## amorphous Ga-Zn oxide (Ga:Zn = 1:2), Zn atom (neighbours O at 1.90, 1.96 and 2.09 Å; nearest metal Ga at 2.57 Å; 1.41 Å from the defect) at an O vacancy (charge +1; the missing O was bonded to 2 Ga and 1 Zn; nearest metals Zn at 1.4 Å, Ga at 2.1 Å, Ga at 2.5 Å, Ga at 2.7 Å and Ga at 3.3 Å)
LAK on r2SCAN geometries results
remark: not checked against measurements; a learned potential made the glass; the isotropic part lacks core polarization; this form is never the stable one in HSE06
isotropic value of the ⁶⁷Zn hyperfine A tensor: 102 MHz
smallest-magnitude ⁶⁷Zn A-tensor principal component: 88.0 MHz
principal ⁶⁷Zn hyperfine coupling constant of intermediate magnitude: 98.0 MHz
⁶⁷Zn hyperfine principal value (largest in magnitude): 119 MHz

## amorphous Ga-Zn-O with Ga:Zn = 2:1, Zn atom (neighbours O at 2.01, 2.02 and 2.26 Å; H at 1.66 Å; nearest metal Ga at 2.85 Å; 1.66 Å from the defect) at an O vacancy holding one H (charge 0; as H on metal; the missing O was bonded to 2 Ga and 2 Zn; nearest metals Zn at 1.9 Å, Ga at 2.0 Å, Zn at 2.4 Å, Ga at 2.4 Å and Zn at 3.4 Å)
DFT-r2SCAN results
remark: not checked against measurements; a learned potential made the glass; it may ionize in a larger cell; the isotropic part lacks core polarization; this form is never the stable one in HSE06
isotropic value of the ⁶⁷Zn hyperfine A tensor: 29.5 MHz
smallest-magnitude ⁶⁷Zn A-tensor principal component: 23.6 MHz
principal ⁶⁷Zn hyperfine coupling constant of intermediate magnitude: 25.3 MHz
⁶⁷Zn hyperfine principal value (largest in magnitude): 39.6 MHz

## amorphous In-Zn-O with In:Zn = 2:1, Zn atom (neighbours O at 1.92, 1.96 and 2.01 Å; nearest metal In at 2.73 Å; 1.93 Å from the defect) at an O vacancy with one H 2.6 Å away (charge 0; as H on metal; the missing O was bonded to 3 In and 1 Zn; the metals nearest to the vacant site are In at 1.8 Å, Zn at 1.9 Å, In at 2.2 Å, In at 2.7 Å and In at 3.4 Å)
LAK on r2SCAN geometries results
remark: not checked against measurements; a learned potential made the glass; the structure isn't a minimum in HSE06; it may ionize in a larger cell; the isotropic part lacks core polarization; this form is never the stable one in HSE06
isotropic value of the ⁶⁷Zn hyperfine A tensor: 135 MHz
smallest-magnitude ⁶⁷Zn A-tensor principal component: 122 MHz
principal ⁶⁷Zn hyperfine coupling constant of intermediate magnitude: 128 MHz
⁶⁷Zn hyperfine principal value (largest in magnitude): 156 MHz